Computed values

At the DFT-r2SCAN level, the La-Pd-Pt-Ga compound LaPdPtGa [P-6m2, #187] shows a CIELAB lightness L* of 70, a color coordinate a* of 6, a b* value of 0.00 and a CIELAB chroma C* of 6. According to DFT-r2SCAN, MgZrAg2 [Fm-3m] has a CIELAB lightness L* of 76, a color coordinate a* of 0.00, a b* value of 9 and a CIELAB chroma C* of 9. According to DFT-r2SCAN, the Zr-Ti-Zn compound Zr3Ti2Zn3 [Immm, #71] has a CIELAB lightness L* of 78, a color coordinate a* of 0.00, a b* value of -1 and a CIELAB chroma C* of 1. At the DFT-r2SCAN level, the Ag-Au-In compound Ag4Au2In3 [P-1, #2] shows a CIELAB lightness L* of 89, a color coordinate a* of 2, a b* value of 0.00 and a CIELAB chroma C* of 2. According to DFT-r2SCAN, the Rh-Ag-Ga compound Rh2AgGa2 [P4/mbm, #127] has a CIELAB lightness L* of 77, a color coordinate a* of 2, a b* value of 16 and a CIELAB chroma C* of 16. According to DFT-r2SCAN, Li2Nd2Si3 [Cmcm] has a CIELAB lightness L* of 76, a color coordinate a* of 1, a b* value of 5 and a CIELAB chroma C* of 5. According to DFT-r2SCAN, the Cu-Ag compound CuAg6 [C2/m, #12] has a CIELAB lightness L* of 96, a color coordinate a* of 0.00, a b* value of 13 and a CIELAB chroma C* of 13. At the DFT-r2SCAN level, the Y-Cu-Ga compound Y2CuGa5 [I4mm, #107] shows a CIELAB lightness L* of 85, a color coordinate a* of -1, a b* value of 0.00 and a CIELAB chroma C* of 1. According to r2SCAN+rVV10, Th4Si2AsSe [I4/mmm, #139] has a CIELAB lightness L* of 68, a color coordinate a* of 3, a b* value of -2 and a CIELAB chroma C* of 3. According to DFT-r2SCAN, the Ca-Y-Pd compound Ca3Y3Pd4 [Amm2, #38] has a CIELAB lightness L* of 79, a color coordinate a* of -1, a b* value of 9 and a CIELAB chroma C* of 9. At the DFT-r2SCAN level, the Ca-Au-In compound CaAuIn [P-6m2, #187] shows a CIELAB lightness L* of 80, a color coordinate a* of 7, a b* value of 1 and a CIELAB chroma C* of 7. At the DFT-r2SCAN level, PdAgGa4 [Fddd] shows a CIELAB lightness L* of 87, a color coordinate a* of -4, a b* value of 2 and a CIELAB chroma C* of 4. At the DFT-r2SCAN level, copper gold germanide (Cu2Au2Ge) [C2/m, #12] shows a CIELAB lightness L* of 83, a color coordinate a* of 0.00, a b* value of 5 and a CIELAB chroma C* of 5. At the DFT-r2SCAN level, the Pd-Cu compound Pd2Cu [I4/mmm, #139] shows a CIELAB lightness L* of 85, a color coordinate a* of -1, a b* value of 6 and a CIELAB chroma C* of 6. At the DFT-r2SCAN level, the Sr-Ni-Cu compound SrNi6Cu6 [Immm, #71] shows a CIELAB lightness L* of 79, a color coordinate a* of 0.00, a b* value of 3 and a CIELAB chroma C* of 3. At the DFT-r2SCAN level, the Co-Ir compound Co3Ir [Cmmm, #65] shows a CIELAB lightness L* of 83, a color coordinate a* of 0.00, a b* value of 4 and a CIELAB chroma C* of 4. According to DFT-r2SCAN, Ir4PtGa5 [P4/mmm] has a CIELAB lightness L* of 76, a color coordinate a* of 2, a b* value of 8 and a CIELAB chroma C* of 9. At the DFT-r2SCAN level, lanthanum nickel phosphide (LaNi2P2) [I4/mmm, #139] shows a CIELAB lightness L* of 71, a color coordinate a* of 9, a b* value of -1 and a CIELAB chroma C* of 9. According to DFT-r2SCAN, the Zr-Co-Zn compound Zr3CoZn [C2/m, #12] has a CIELAB lightness L* of 81, a color coordinate a* of 1, a b* value of 7 and a CIELAB chroma C* of 7. According to DFT-r2SCAN, the Ho-Rh-In compound HoRhIn5 [P4/mmm, #123] has a CIELAB lightness L* of 81, a color coordinate a* of 0.00, a b* value of -2 and a CIELAB chroma C* of 2. According to DFT-r2SCAN, tantalum nickel silicide (TaNiSi) [Pnma, #62] has a CIELAB lightness L* of 75, a color coordinate a* of 1, a b* value of 2 and a CIELAB chroma C* of 2. According to DFT-r2SCAN, Ca3Pt4In7 [C2/m] has a CIELAB lightness L* of 85, a color coordinate a* of -1, a b* value of 8 and a CIELAB chroma C* of 8. According to DFT-r2SCAN, the Zr-Rh-Sn compound Zr2Rh5Sn [Pbam, #55] has a CIELAB lightness L* of 80, a color coordinate a* of 0.00, a b* value of 1 and a CIELAB chroma C* of 1. At the DFT-r2SCAN level, barium gold gallium silicide (Ba2Au4Ga3Si) [P-4m2, #115] shows a CIELAB lightness L* of 84, a color coordinate a* of -2, a b* value of 4 and a CIELAB chroma C* of 4. According to DFT-r2SCAN, CuAl [Pm-3m] has a CIELAB lightness L* of 91, a color coordinate a* of -1, a b* value of -1 and a CIELAB chroma C* of 2. According to DFT-r2SCAN, ordered Ga0.25Al0.75 [Pmmm, #47] has a CIELAB lightness L* of 96, a color coordinate a* of 0.00, a b* value of 0.00 and a CIELAB chroma C* of 0.00. According to DFT-r2SCAN, LuAl [Pbcm] has a CIELAB lightness L* of 80, a color coordinate a* of 2, a b* value of 4 and a CIELAB chroma C* of 4. At the DFT-r2SCAN level, calcium iridium platinum germanide (Ca2IrPt3Ge4) [P-4m2, #115] shows a CIELAB lightness L* of 81, a color coordinate a* of -5, a b* value of 10 and a CIELAB chroma C* of 12. According to DFT-r2SCAN, the Cu-Au-Al compound Cu6AuAl2 [P-1, #2] has a CIELAB lightness L* of 81, a color coordinate a* of 18, a b* value of 9 and a CIELAB chroma C* of 20. According to DFT-r2SCAN, the Ti-Ta-Ru compound TiTa6Ru5 [Cmmm, #65] has a CIELAB lightness L* of 80, a color coordinate a* of 2, a b* value of 1 and a CIELAB chroma C* of 2. At the DFT-r2SCAN level, zirconium cobalt phosphide (Zr6CoP2) [P-62m, #189] shows a CIELAB lightness L* of 79, a color coordinate a* of -1, a b* value of 3 and a CIELAB chroma C* of 3. According to DFT-r2SCAN, lanthanum rhodium platinum germanide (La2Rh3PtGe4) [P-4m2, #115] has a CIELAB lightness L* of 72, a color coordinate a* of 5, a b* value of 0.00 and a CIELAB chroma C* of 5.